[HSE06 on r2SCAN geometries] single Mo interstitial in amorphous SiO2 containing one OH group for every six Si atoms, Fermi level at mid-gap (remark: not checked against measurements; the glass is a bond-switching model; no lower charge was tried): energetically favored charge state = 1 e
[HSE06 on r2SCAN geometries] silicon (Fd-3m, no. 227), 90° Shockley partial dislocation with an Cr interstitial, Burgers vector 1/6⟨112⟩, line along ⟨110⟩, glide plane (111), core structure: glide set, with the double-period reconstruction, one defect per 15.4 Å of line (remark: not checked against measurements): most stable charge state at the dislocation core with the Fermi level at mid-gap = 1 e, equilibrium charge state q in the bulk for E_F = E_VBM + E_g/2 = 1 e
[r2SCAN meta-GGA] single Ru impurity in OSG (SiCOH) with a CH3/Si ratio of 1, Fermi level at mid-gap (remark: not checked against measurements; the glass is a bond-switching model; a higher charge may be more stable): energetically favored charge state = 0.00 e
[PBEsol on r2SCAN geometries] an extra Ge atom in amorphous Al2O3, Fermi level at mid-gap (remark: not checked against measurements; a learned potential made the glass; this method may prefer other sites): energetically favored charge state = 2 e
[DD-PBE0 on r2SCAN geometries] one Ga interstitial in porous carbon-doped oxide (SiCOH) with a methyl-to-Si ratio of 2/3, Fermi level at mid-gap (remark: not checked against measurements; the glass is a bond-switching model): energetically favored charge state = 1 e
[PBEsol on r2SCAN geometries] an extra Li atom in amorphous sp²-bonded BN, Fermi level at mid-gap (remark: not checked against measurements; the glass is a bond-switching model): energetically favored charge state = 1 e
[PBEsol on r2SCAN geometries] Li interstitial in a-Al2SiO5, Fermi level at mid-gap (remark: not checked against measurements; a learned potential made the glass): energetically favored charge state = 1 e
[DD-PBE0 on r2SCAN geometries] an extra Ba atom in amorphous InGaZnO4, Fermi level at mid-gap (remark: not checked against measurements; a learned potential made the glass): energetically favored charge state = 2 e